{"formula": "Lu3TaO7", "sg": "C222_1", "xc": "G0W0@r²SCAN (with r²SCAN's spin-orbit coupling added)", "calculated G0W0+SOC direct band gap [eV]": 5.63, "calculated direct QP gap minus fundamental QP gap (G_0W_0, SOC included) [eV]": 0.13}
{"formula": "SrPdTeO6", "sg": "P312", "xc": "G0W0@r²SCAN (with r²SCAN's spin-orbit coupling added)", "calculated G0W0+SOC direct band gap [eV]": 3.70, "calculated direct QP gap minus fundamental QP gap (G_0W_0, SOC included) [eV]": 0.05}